First-principles data

With r2SCAN+rVV10, we obtain for a surface O atom (bonded to 3 Zr; 1.8 Å below the surface's top heavy atom; one of 4 alike) of (001) facet of monoclinic-phase ZrO2, fluorinated to 7.5 bridging F per nm² a shortest O–Zr bond length of 2.05 Å and a distance from O to its farthest bonded Zr neighbor of 2.23 Å.